DFT results

With DFT (r2SCAN), we obtain for GaAl4As5 (space group Imm2) (remark: without LO-TO splitting) a highest-frequency Γ mode without LO–TO splitting of 370 cm⁻¹.

Calculations on Al2GaPO7 (space group Cm) with DFT (r2SCAN) yield a relative permittivity ε_r (electronic contribution, averaged over directions) of 2.912 and an orientationally averaged refractive index in the long-wavelength limit of 1.706.

With hybrid DFT (HSE06), we obtain for Fr2CsHF2 (space group C2/m) a calculated bandgap energy of 3.74 eV.

Calculations on ditantalum silicide (space group P-3m1) (-3% biaxial strain in the (10-10) plane) with hybrid DFT (HSE06) (remark: without LO-TO splitting) yield a highest-frequency Γ mode without LO–TO splitting of 448 cm⁻¹.

Calculations on Sc3NiCu2 (space group P4/mmm) with AM05 yield a DOS within ~0.2 eV of E_F of 0.741 states/eV per atom.

With DFT-LDA, we obtain for Ca4TeSI2 (space group P2/m) a ΔH_f of -1.71 eV per atom.

Calculations on La2Pt2SbAs (space group C2/m) with MS0 yield a mean atomic volume of 23.6 Å³ per atom.

Calculations on InGa2N2As (space group Imm2) (+1.5% biaxial strain in the (001) plane, other dimensions held) with hybrid DFT (HSE06) yield a DOS within ~0.2 eV of E_F of 0.075 states/eV per atom, an elastic strain energy of 5.978 meV/atom and a ⟨σ_∥⟩ (tension positive) of 3.878 GPa.

With DFT (r2SCAN), we obtain for WC-type zirconium monotelluride a DOS within ~0.2 eV of E_F of 0.144 states/eV per atom, a VRH shear modulus G of 59.31 GPa, an isotropic Young's modulus in the Voigt–Reuss–Hill (VRH) scheme of 148.5 GPa, a C11 of 138.0 GPa, a C12 of 61.74 GPa and a C13 of 80.36 GPa.

Calculations on CaB2HfO6 (space group R-3c) (-3.6% biaxial strain in the (0001) plane) with hybrid DFT (HSE06) yield a calculated E_g (direct) of 6.894 eV.

Calculations on SrTiIrGa (space group F-43m) with hybrid DFT (HSE06) yield a calculated E_g (direct) of 1.571 eV.

Calculations on ScKSe2 (space group R3m) with RPA@r²SCAN yield a ΔH_f of -1.72 eV per atom.

Calculations on Pb2GeSn (space group Pmm2) with MACE-MPA-0 (machine-learned potential) yield a mean atomic volume of 35.8 Å³ per atom.

Calculations on NbRuCo2 (space group P4/mmm) with DFT (r2SCAN) yield a DOS within ~0.2 eV of E_F of 0.904 states/eV per atom and a mean magnitude of the group velocity on the Fermi surface of 3.551 10⁵ m/s.

Calculations on SnSSe (space group I212121) with DFT (r2SCAN) yield a wavenumber of the lowest-lying optical phonon at the Brillouin zone centre (negative if imaginary) of 42.50 cm⁻¹.

In the lab, BaBr2 (orthorhombic, Pnma) shows a density of 4.886 g/cm³. With DFT (r2SCAN), we obtain for hexagonal barium bromide a lattice parameter a of 8.543 angstrom, a lattice constant c of 4.882 angstrom, a D_calc of 4.797 g/cc, a mean NN distance of 3.322 angstrom, a d_min(Br–first shell) of 3.226 angstrom and a distance from Br to its farthest first-shell neighbor of 3.914 angstrom.

With DFT-LDA, we obtain for NbTa2Mo6 (space group P-31m) a DOS within ~0.2 eV of E_F of 0.502 states/eV per atom.

With hybrid DFT (HSE06), we obtain for Ni2ScGe2 (space group I4/mmm) a calculated bandgap energy of 0.00 eV.

Calculations on Mg2Hg2S3Se (space group R3m) (-3% biaxial strain in the (11-20) plane) with hybrid DFT (HSE06) yield a calculated E_g (direct) of 1.068 eV, an elastic strain energy of 12.17 meV/atom and a ⟨σ_∥⟩ (tension positive) of -2.558 GPa.

With optB86b-vdW, we obtain for Lu4Cu4O4SSe3 (space group P4mm) (remark: doubtful: it includes the strain energy of another functional's geometry) a ΔH_f of -2.04 eV per atom.

With r²SCANh, we obtain for B5N2P2As (space group Imm2) a calculated E_g (direct) of 1.661 eV.

Calculations on LuAgSn (space group P63mc) (on the lattice of ScAgSn) with DFT (PBEsol) yield a room-temperature resistivity of 18.9 μΩ cm.

With hybrid DFT (HSE06), we obtain for YScAl2N4 (space group R3m) (-2.4% biaxial strain in the (10-10) plane, other dimensions held) a calculated E_g (direct) of 2.164 eV.

With PET-OMAD-S (machine-learned potential), we obtain for Cu2Ga3 (space group P-3m1) a C44 of 13.33 GPa, a Poisson's ratio (Voigt–Reuss–Hill average) of 0.439, a polycrystalline P-wave velocity of 3.617 km/s, a polycrystalline transverse sound velocity of 1.197 km/s and a Debye temperature from elastic constants of 164.8 K.